With GGA-PBEsol, we obtain for Al substituting for Li in LiNi2P2 (I4/mmm) (1 in 5) a density of states within about 0.4 eV of the Fermi energy of 0.468 states/eV per atom.
With r²SCAN, we obtain for the point defect Pt(Ni) (next to 8 Ni and 4 Si) in tetragonal Ni6VSi (P4/mmm) (16.7% Pt substitution) (remark: doubtful: the average over energy may be far from the value at the Fermi level itself, and can even change the other way) a density of states within about 0.4 eV of the Fermi energy of 0.830 states/eV per atom.
Calculations on a neutral H interstitial in BaCuZnAl (R3m) (32-atom cell, from the pure elements) with GGA-PBEsol yield an energy of formation of -0.68 eV.
With r²SCAN, we obtain for the point defect O(i)⁰ in tetragonal PdPt6V (P4/mmm) (32-atom host supercell, chemical potentials taken from the elemental phases) an energy of formation of 2.86 eV.
Calculations on monoclinic Mg3Sr2BaO6 (C2) with GGA-PBEsol yield an E_form of -2.65 eV/atom.
With rev-vdW-DF2, we obtain for the point defect Fe(Co) in tetragonal CoLa2MgC (P4/mmm) (1 out of 6) a density of states within about 0.4 eV of the Fermi energy of 0.699 states/eV per atom.
With PET-OMat-S (machine-learned potential), we obtain for orthorhombic Ba4Pd8As4Bi3Sb (Amm2) a V/N of 24.4 Å^3/atom.
With HSEsol, we obtain for the (010) facet of monoclinic Ti2Ga2O7 (P21/c) (14.7 Å slab) a calculated band gap of 4.83 eV.